First-principles data

cubic K4Ta3NbO12 [Im-3m, cubic] by r²SCAN -> volume per atom 12.7 Å^3/atom
rhombohedral ScZnAlO4 [R3m, rhombohedral], -2.4% strain applied along the [0001] axis by GGA-PBEsol -> volume per atom 10.7 Å^3/atom
MgTi2Ir3 [P4/mmm] by PBEsol+DMFT -> largest paramagnetic-state d-shell local moment at long times 0.108 μ_B, max. instantaneous d moment 1.551 μ_B, mass enhancement m*/m 1.077
tetragonal CaMg2Al2 [I4/mmm, tetragonal] by GGA-PBEsol (remark: without LO-TO splitting) -> highest Γ-point phonon frequency 363 cm⁻¹
YAgNi [Imma] by GGA-PBEsol -> bulk modulus B0 109 GPa
trigonal Mg5ZnS2Te4 [P3m1, trigonal], ε_biax = +2.4% in the (0001) plane, all other strains zero by r²SCAN -> lowest zone-centre optic mode frequency (negative when imaginary) 26.25 cm⁻¹
Ge3C [R-3m], +1.6% biaxial strain in the (0001) plane by MACE-MPA-0 (machine-learned potential) -> lowest zone-centre optic mode frequency (negative when imaginary) 35.34 cm⁻¹
Sr2Sn [Fm-3m] by WC (remark: without LO-TO splitting) -> highest Γ-point phonon frequency 112 cm⁻¹